First-principles data

compound  space group  system  functional  remark  result
Hg₄ZnSe₄Te  No. 44  biaxial ε_∥ = +1%, (001) plane  SevenNet-l3i5 (machine-learned potential)  -  energy relative to the unstrained structure 0.710 meV per atom; average in-plane stress (tensile positive) 0.372 GPa
RhNi7  Fm-3m  -0.8% biaxial strain in the (001) plane  DFT-PBEsol  -  energy relative to the unstrained structure 1.394 meV per atom; average in-plane stress (tensile positive) -2.391 GPa
Co₂Pt₅Ni₃  No. 12  biaxial ε_∥ = -0.8%, (001) plane  PET-OMat-S (machine-learned potential)  -  energy relative to the unstrained structure 1.740 meV per atom; average in-plane stress (tensile positive) -2.608 GPa
RuCo₂CuAl₄  No. 139  +1.5% (001) biaxial strain, out-of-plane dimension fixed  PET-OMat-S (machine-learned potential)  -  energy relative to the unstrained structure 6.148 meV per atom; average in-plane stress (tensile positive) 5.064 GPa
Co₃PtCu₄  No. 10  +1.6% (001) biaxial strain, out-of-plane dimension fixed  EAM (force field)  -  energy relative to the unstrained structure 5.233 meV per atom; average in-plane stress (tensile positive) 4.281 GPa
Hf2Ir3Ni3  Pmmm  -0.75% biaxial strain in the (010) plane  MACE-MPA-0 (machine-learned potential)  -  energy relative to the unstrained structure 1.798 meV per atom; average in-plane stress (tensile positive) -2.700 GPa
PdAuAg₂Sn₆  No. 3  uniaxially strained by +1.6% along [100]  PET-OMat-S (machine-learned potential)  doubtful: it relaxed to a cell whose proportions differ from the given one's by over 8%  energy relative to the unstrained structure 0.393 meV per atom; axial stress under uniaxial loading (tensile positive) 0.363 GPa
In2Al2NAs3  Pmm2  +1% uniaxial strain along [001]  MACE-MPA-0 (machine-learned potential)  -  energy relative to the unstrained structure 0.343 meV per atom; axial stress under uniaxial loading (tensile positive) 0.483 GPa
Pd₄Ag₅  No. 71  biaxial ε_∥ = -3%, (100) plane  EAM (force field)  -  energy relative to the unstrained structure 18.30 meV per atom; average in-plane stress (tensile positive) -6.178 GPa
Sn5SiGe6  P3m1  -1% biaxial strain in the (0001) plane  PET-OMAD-S (machine-learned potential)  -  energy relative to the unstrained structure 1.888 meV per atom; average in-plane stress (tensile positive) -1.127 GPa
NaB6C  Amm2  +1% biaxial strain in the (001) plane  DFT (r2SCAN)  -  energy relative to the unstrained structure 2.270 meV per atom; average in-plane stress (tensile positive) 4.565 GPa
CsHgTlCl₆  No. 149  uniaxially strained by +3% along [112̄0]  DFT-PBEsol  -  energy relative to the unstrained structure 0.827 meV per atom; axial stress under uniaxial loading (tensile positive) 0.272 GPa
Ge₆S₃Se₂Te  No. 8  biaxial ε_∥ = -1.2%, (001) plane  PET-OMAD-S (machine-learned potential)  -  energy relative to the unstrained structure 2.127 meV per atom; average in-plane stress (tensile positive) -1.260 GPa
Hf₂ZrSn₂Se₁₀  No. 164  biaxial ε_∥ = +1%, (0001) plane  PET-MAD-S 1.6+D3(BJ) (machine-learned potential)  -  energy relative to the unstrained structure 2.143 meV per atom; average in-plane stress (tensile positive) 1.300 GPa
MnAl3  P42/mnm  +0.8% biaxial strain in the (001) plane  PET-OMat-S (machine-learned potential)  -  energy relative to the unstrained structure 0.824 meV per atom; average in-plane stress (tensile positive) 1.010 GPa
W₃Si₂  No. 127  biaxial ε_∥ = -1%, (001) plane  hybrid DFT (HSE06)  -  energy relative to the unstrained structure 3.823 meV per atom; average in-plane stress (tensile positive) -4.064 GPa
CF-type CaAl₂O₄  -  biaxial ε_∥ = +1.5%, (001) plane  DFT-PBEsol  -  energy relative to the unstrained structure 4.918 meV per atom; average in-plane stress (tensile positive) 5.500 GPa
Al₂Zr₂TeSe  No. 99  biaxial ε_∥ = +2%, (110) plane  PET-OMat-S (machine-learned potential)  -  energy relative to the unstrained structure 3.796 meV per atom; average in-plane stress (tensile positive) 1.497 GPa
HfSnO₄  No. 31  uniaxially strained by +1% along [001]  DFT (LDA)  -  energy relative to the unstrained structure 0.403 meV per atom; axial stress under uniaxial loading (tensile positive) 1.091 GPa
Mn₃Pt₅  No. 10  biaxial ε_∥ = +0.5%, (001) plane  PET-OMat-S (machine-learned potential)  -  energy relative to the unstrained structure 0.621 meV per atom; average in-plane stress (tensile positive) 1.393 GPa
Y₂GaAlN₄  No. 12  uniaxially strained by +1% along [010], zero transverse strain  PET-OMAD-S (machine-learned potential)  -  energy relative to the unstrained structure 1.171 meV per atom; axial stress under uniaxial loading (tensile positive) 3.090 GPa
MoRh₃Al₂  No. 123  uniaxially strained by -0.75% along [001]  DFT (r2SCAN)  -  energy relative to the unstrained structure 0.607 meV per atom; axial stress under uniaxial loading (tensile positive) -2.023 GPa
Ag₂PdO₂  No. 71  biaxial ε_∥ = +1%, (010) plane  DFT-PBEsol  -  energy relative to the unstrained structure 0.932 meV per atom; average in-plane stress (tensile positive) 1.315 GPa
W₂Mo₂SeTe₇  No. 8  biaxial ε_∥ = +2%, (100) plane  rev-vdW-DF2  doubtful: two programs disagree under rev-vdW-DF2  energy relative to the unstrained structure 9.195 meV per atom